Simulation summary

compound & case & method & remark & hydrogen binding energy (> 0 if bound) relative to the interstitial 5.1 Å within GaN, E$_F$ at the CBM of GaN [eV] \\
\hline
S on N's site with added H near the interface of Al2O3 on GaN(0001) & d = 4.1 Å into GaN, interface 1: Ga-polar GaN(0001)/Al$_2$O$_3$ & HSE06 hybrid DFT & one site in one model; not checked against measurements & 0.61 \\